| formula | system | theory | remark | result |
|---|---|---|---|---|
| reconstructed OH-terminated amorphous Al2O3 after addition of HCl at 3.6 per nm² | recoil ejection of AlCl(OH2) from the surface, outward normal recoil of the entire AlCl(OH2) group, E = 10.38 eV (3 Al-O bonds to the substrate, Al depth 1.47 Å from the topmost atom), 1.11 nm² lateral cell, 0 K, 1 trajectory, ejected fragment = kicked atoms + ligands carried along − any that split off | r2SCAN molecular dynamics | may be off, as the trajectory didn't conserve energy well; a learned potential made the glass | KE_⊥ of the departing fragment at 10.3 fs 9.25 eV; KE_⊥ of the departing fragment at 22.3 fs 6.97 eV; KE_⊥ of the departing fragment at 35.8 fs 4.71 eV; KE_⊥ of the departing fragment at 52.3 fs 3.14 eV; KE_⊥ of the departing fragment at 71.8 fs 1.91 eV; KE_⊥ of the departing fragment at 100.3 fs 0.91 eV |
| reconstructed amorphous SiO2 with free OH, plus 5.5 HF per nm² | recoil ejection of SiF2 from the surface, outward normal recoil of the entire SiF2 group, E = 19.89 eV (2 Si-O bonds to the substrate, Si depth 2.10 Å from the topmost atom), 1.45 nm² lateral cell, 0 K, 1 trajectory, ejected fragment = kicked atoms + ligands carried along − any that split off | r2SCAN molecular dynamics | a learned potential made the glass | KE_⊥ of the departing fragment at 7.09 fs 17.54 eV; KE_⊥ of the departing fragment at 14.27 fs 14.25 eV; KE_⊥ of the departing fragment at 22.92 fs 10.62 eV; KE_⊥ of the departing fragment at 32.37 fs 7.77 eV; KE_⊥ of the departing fragment at 44.34 fs 5.59 eV; KE_⊥ of the departing fragment at 57.84 fs 3.86 eV |
| Br-substituted a-HfO2 that started with 6.7 OH per nm², with 6.7 Br per nm² replacing OH | recoil ejection of HfBr2 from the surface, simulated at 0 K in a 1.19 nm² cell, one trajectory: HfBr2 (2 Hf-O and 1 Hf-Br bonds to the surface, Hf 2.07 Å below the highest atom) kicked as a whole along the outward normal with 11.31 eV, the departing fragment being the kicked atoms plus any ligands held on them, less any that have broken away | r2SCAN molecular dynamics | may be off, as the trajectory didn't conserve energy well; a learned potential made the glass | KE_⊥ of the departing fragment at 23.04 fs 9.58 eV; KE_⊥ of the departing fragment at 43.92 fs 7.65 eV; KE_⊥ of the departing fragment at 67.82 fs 7.19 eV; KE_⊥ of the departing fragment at 94.31 fs 5.19 eV; KE_⊥ of the departing fragment at 124.06 fs 4.30 eV; KE_⊥ of the departing fragment at 158.27 fs 3.80 eV |
| monolayer of MoS2, then modified (S replaced by 2 O: 5.7 per nm²) | recoil ejection of SO2 from the surface, outward normal recoil of the entire SO2 group, E = 1.678 eV (2 S-O bonds to the substrate, S depth 0.71 Å from the topmost atom), 1.40 nm² lateral cell, 0 K, 1 trajectory, ejected fragment = kicked atoms + ligands carried along − any that split off | r2SCAN molecular dynamics | may be off, as the trajectory didn't conserve energy well | KE_⊥ of the departing fragment at 596.02 fs 0.08 eV |